Simulation summary

With r2SCAN+U, we obtain for RbMnO2 [C2/c] a magnetic moment of 0.0 μB per atom.
Calculations on Cd1 Cr4 S8 Zn1 [F$\bar{4}$3m] with r2SCAN yield a mass density of 4.08 g/cm3, a signed distance to the hull of all other phases (positive above) of 8 meV atom⁻¹ and a cohesive energy per atom of 3.90 eV atom⁻¹.
With r2SCAN+rVV10, we obtain for RuOCl$_{2}$·2H$_{2}$O [C2/m] a formation energy from the elements of -1.0 eV atom⁻¹.
With r2SCAN, we obtain for cubic spinel nickel manganite a largest local moment of 3.83 μB, a magnetization of 0.96 T and an abs(P(E$_{F}$)) of 100 %. Experiment gives it a saturation moment per atom of 0.25 μB (spinel).
Calculations on Al3 Be1 N5 Zr1 [R3m] with HSE06 yield a theoretical band-gap energy of 3.0 eV.
With r2SCAN+U, we obtain for Ca4 O5 Sr1 [R$\bar{3}$m] a V/N of 14 Å³/atom.
Calculations on Cu1 Li1 O2 [P3m1] with r2SCAN yield a largest local moment of 1.01 μB, a magnetization of 0.00 T and a ferromagnetic stabilization energy relative to the lowest competing magnetic order of -3.1 meV per magnetic atom.
Calculations on Mn1 V2 [I4/mmm] with r2SCAN (remark: the magnetic order is undecided) yield a largest local moment of 1.15 μB, a magnetization of 0.00 T, an abs(P(E$_{F}$)) of 0.0 % and a ferromagnetic stabilization energy relative to the lowest competing magnetic order of -2 meV per magnetic atom.